Calculated properties

Zn₂Sr₆Ba in C2/m by r2SCAN -> 5p orbital population per Ba atom (occupied states) 6.0, centroid of the occupied Ba 5p PDOS (EF = 0) -14.52 eV, 3d orbital population per Zn atom (occupied states) 10, centroid of the occupied Zn 3d PDOS (EF = 0) -7.11 eV
LaNiAuSn2 in P4/nmm by r2SCAN -> 5d orbital population per Au atom (occupied states) 9.6, centroid of the occupied Au 5d PDOS (EF = 0) -4.89 eV, 5s orbital population per Sn atom (occupied states) 1.4, centroid of the occupied Sn 5s PDOS (EF = 0) -7.75 eV, 5p orbital population per Sn atom (occupied states) 2.9, centroid of the occupied Sn 5p PDOS (EF = 0) -3.01 eV
Np₂LiCsTe₄ in Cmcm by r2SCAN+rVV10 -> principal component of the electric field gradient at the cesium site -2.25 ×10²¹ V/m², EFG asymmetry parameter η at the Cs site 0.70, modulus of the cesium nuclear quadrupole coupling e²Qq/h 0.186 MHz, maximum cesium nuclear quadrupole resonance (NQR) frequency 0.038 MHz, principal component of the electric field gradient at the lithium site -0.051 ×10²¹ V/m², EFG asymmetry parameter η at the Li site 0.18
Rb2TiSe3 in Cmcm by r2SCAN+rVV10 -> 4p orbital population per Rb atom (occupied states) 6.0, Rb 4p-band center vs. VBM (occupied states) -10.95 eV, 3d orbital population per Ti atom (occupied states) 2.7, Ti 3d-band center vs. VBM (occupied states) -2.21 eV, 4p orbital population per Se atom (occupied states) 4.9, Se 4p-band center vs. VBM (occupied states) -1.95 eV
KTlIn2Te4 in I422 by r2SCAN+rVV10 -> volume 33.1 Å³/atom
Fe₂Ca₁₁N₁₀ in Cm by HSE06 -> computed smallest direct band-gap energy Eg,dir 1.60 eV
TiCrF₆ in I4/mmm by r2SCAN+SOC -> magnetocrystalline anisotropy constant 0.62 MJ/m³, magnetocrystalline anisotropy energy 0.48 meV per magnetic atom
Li2Sn(OH)6 in P21/c by r2SCAN -> ΔE(VB1–VB2) 0.00 eV
SnWP₂O₈ in C2/m by r2SCAN+U -> first-neighbor distance r(P–O) 1.50 Å, first-neighbor distance r(W–O) 1.97 Å, first-neighbor distance r(Sn–O) 2.48 Å
AsSBr in P2₁/c by r2SCAN+rVV10 -> first-neighbor distance r(As–S) 2.28 Å, first-neighbor distance r(As–Br) 2.45 Å
Mn₂CdPbF₈ in Cmmm by r2SCAN+U -> hole mass along the a-axis 2.1 m_0, hole effective mass along the b axis 38 m_0
Cu₂Pt₈Fe in C2/m by r2SCAN -> first-neighbor distance r(Pt–Cu) 2.66 Å, first-neighbor distance r(Fe–Pt) 2.69 Å, nearest-neighbour spacing d(Pt–Pt) 2.69 Å